Calculated properties

RbCa23Zr3TaO32 [Cm] by r2SCAN0 → computed bandgap energy 6.64 eV
SrCaTi2O6 [Pmc2_1, #26] by r2SCAN → computed bandgap energy 2.76 eV
Ba3MoO6 [P2_1/c, #14] by HSE06 → computed bandgap energy 3.52 eV
PrScS3 [Pnma, #62] by HSE06 (remark: 4f levels left out) → computed bandgap energy 2.85 eV
In5Ga2N7 [P21] by r2SCAN → computed bandgap energy 0.54 eV
KLiY2Ge2S6 [P2_1/m, #11] by r2SCAN+rVV10 → computed bandgap energy 1.85 eV
TiW2Al [Fm-3m, #225] by PBEsol → computed bandgap energy 0.00 eV
ZnNiO2 [R-3m] by HSE06 → computed bandgap energy 3.31 eV